First-principles data

gaseous Ti2(dmae)4(C2H4O2)2 in the saturated vapor over solid Ti2(dmae)4(C2H4O2)2 (C2H4O2 has SMILES [O-]CC[O-]), 1 formula unit per primitive cell of the P1̄ molecular crystal by r2SCAN+rVV10//rev-vdW-DF2 (remark: the same calculation in rev-vdW-DF2 missed its lab check on differences between like compounds; melting and decomposition are ignored) → vapor mole fraction yi at P_sat = 1 Torr 0.015